At the r²SCAN+rVV10 level, a Pb dopant on a Ge site (Pb_Ge) (site 2 of 2) in tetragonal ZnBeGe2N4 in I-4 (1/10 substitution) shows a theoretical widest gap near the Fermi level of 2.183 eV and a theoretical gap between filled and empty levels of 2.183 eV.